First-principles data

Formula; Case; Method; Remark; Result
H_i near the a-HfO2/a-Al2O3 interface; z = 5.8 Å into a-HfO2 (z = 0 at interface 1), nearest bonded atoms 1 O at q = +1 and 3 Hf at q = -1; HISS; "one site in one model; shallow levels aren't counted; its depth differs with its charge"; "stable charge state at the VBM of amorphous HfO2 1 e; charge state of lowest formation energy at the conduction band minimum of amorphous HfO2 -1 e"
gas-phase dissociation La(OEt)3⁻ → La(OEt)2 + OEt⁻; -; ωB97M-V//ωB97X-D3(BJ); not checked against measurements; energy change on dissociation at 0 K 3.44 eV
*CHCCHCHCCH2C → *CCH2CCHCHCC + *H over Ir(100); -; rev-vdW-DF2; -; "stretched C-H bond length in the TS geometry (bond breaking) 1.52 Å; magnitude of the TS imaginary frequency with the slab atoms held fixed 857 1/cm; net atomic Bader charges summed over the adsorbate in the transition state -0.85 e; ZPVE correction to the forward barrier height -0.14 eV"
SiO2-covered Si(001) (model #3); "Si vacancy with added 3 H (charge 0; spin moment 1 μB; 3.3 Å into the Si from the interface; nearest its centre are H at 1.1 Å, H at 1.2 Å and H at 1.2 Å) in a stack"; PBEsol on HSE06 geometries; "atoms' shifts narrowly missed their lab check; one small model of the interface"; "defect-induced initial-state Si 2p binding-energy shift averaged over 3 atoms 3.9 Å from the defect center -0.05 eV; defect-induced initial-state Si 2p binding-energy shift for one atom 4.0 Å from the defect center (lower-valued of 2 site types at that distance) -0.06 eV; defect-induced initial-state Si 2p binding-energy shift for one atom 4.0 Å from the defect center (higher-valued of 2 site types at that distance) 0.02 eV; defect-induced O 1s BE shift in the initial-state approximation (one atom, 4.1 Å from the defect center) -0.01 eV; defect-induced initial-state Si 2p binding-energy shift averaged over 3 atoms 4.1 Å from the defect center -0.09 eV; defect-induced Si 2p BE shift in the initial-state approximation (one atom, 4.2 Å from the defect center) -0.14 eV"